Calculated properties

compound	symmetry	method	formation enthalpy [eV atom⁻¹]
ScSbS3	Pnma, orthorhombic	r2SCAN+D4	-1.27
Ti5VC3	C2/m, monoclinic	DFT-r2SCAN	-0.69
2H-tantalum(IV) selenide	P6_3/mmc, hexagonal	optB88-vdW	-0.82
Cd2TiO4	Fd-3m, cubic	DFT-r2SCAN	-2.14
Ca4CoO6	R-3c, rhombohedral	DFT-r2SCAN	-2.67
BiGa7Se20	Cm, monoclinic	rev-vdW-DF2	-0.34
MgZr16As15	Im-3m, cubic	DFT-r2SCAN	-1.16
Y4Zr3O12	P-1, triclinic	DFT-r2SCAN	-3.84